Calculated properties

PBEsol predicts that a (010)-oriented orthorhombic barium manganese fluoride surface (Cmc21) (d_slab = 22.6 Å) (remark: not the ground state) has a surface energy per unit area of 0.32 J/m^2.

HSE06 predicts that a (10-10)-oriented hexagonal Cu4Hf3Si2 surface (P-62m) (d_slab = 10.8 Å) (remark: doubtful: it includes the strain energy of another functional's geometry) has a surface energy per unit area of 2.38 J/m^2.

MACE-MPA-0 (machine-learned potential) gives the (101) surface of TaNb9 (P4/mmm) (6.4 Å film) a surface energy per unit area of 2.21 J/m^2.

LDA gives a (101)-oriented tetragonal AlNNiO surface (P4/nmm) (d_slab = 6.3 Å) (remark: doubtful: it includes the strain energy of another functional's geometry) a surface energy per unit area of 0.93 J/m^2.

CHGNet 0.3.0 (machine-learned potential) gives a (111)-oriented cubic Rh3Ti surface (Pm-3m) (d_slab = 6.6 Å) a surface energy per unit area of 1.38 J/m^2.

HSEsol+SOC predicts that a (10-10)-oriented trigonal AuBi2Ni surface (P-3m1) (d_slab = 7.5 Å) (remark: doubtful: it includes the strain energy of another functional's geometry) has a surface energy per unit area of 0.58 J/m^2.

PBEsol gives a (001)-oriented tetragonal IrO6Sc2 surface (P42/mnm) (d_slab = 4.7 Å) a surface energy per unit area of 1.58 J/m^2.

r²SCAN+rVV10 gives a (110)-oriented monoclinic O3SrTc surface (C2/m) (d_slab = 10.4 Å) a surface energy per unit area of 1.03 J/m^2.

SCAN+rVV10 predicts that the (0001) surface of MgMn2F6 (R-3) (10.1 Å film) (remark: doubtful: it includes the strain energy of another functional's geometry) has a surface energy per unit area of 0.21 J/m^2.

PET-OMAD-S (machine-learned potential) gives the (11-20) surface of GaAl3N3As (P3m1) (8.2 Å film) a surface energy per unit area of 0.80 J/m^2.

PET-OMat-S (machine-learned potential) predicts that a (001)-oriented tetragonal Co4Ge6Zr surface (I-42m) (d_slab = 12.8 Å) has a surface energy per unit area of 1.16 J/m^2.

HSE06 gives a (110)-oriented CsCl-type CdLu surface (d_slab = 7.7 Å) (remark: doubtful: it includes the strain energy of another functional's geometry) a surface energy per unit area of 1.10 J/m^2.